Simulation summary

- L12 Cu3Au(111) surface in Pm-3m, 6.4 Å thick: r²SCAN (remark: doubtful: the k-mesh, or the interpolation on it, may be too coarse) work function 4.9 eV
- AgInTe2 in R-3m, Zn dopant on an In site, 1 out of 7: PBEsol substitution energy 0.5 eV
- Pb3Se2Te(010) surface in C2/c, 13.2 Å thick: r²SCAN computed band gap 1.0 eV
- Sn2Si3Ge5 in C2: WC (remark: doubtful) mean electron effective mass 0.12 m_e